Simulation summary

Formula & System & Functional & Remark & Isotropic hyperfine interaction with the ²⁹Si nucleus [MHz] & Silicon-29 dipolar hyperfine coupling constant (A∥ − A_iso)/2 [MHz] \\
\hline
diamond cubic silicon & fluorine-gold pair (F_i–Au_Si), charge 0, spin 1, about Cs symmetry, nucleus: Si with 4 Si at 2.36 Å, 3.71 Å from the atom with the most spin, mean of 4 alike & DFT-HSE06 & the ground state is unsure; the isotropic part lacks core polarization & -8.82 & -1.43 \\